DFT results

| compound | system | theory | remark | emission bandwidth at 0 K for hole capture by a center of charge -2 [eV] |
|---|---|---|---|---|
| baddeleyite-type hafnium oxide | point defect B_i, total magnetic moment 0 μB for q = -1 and 1 μB for q = -2 | HSE06 hybrid DFT | one charge is never the lowest (negative U); the host also self-traps holes; such values missed their lab check | 0.55 |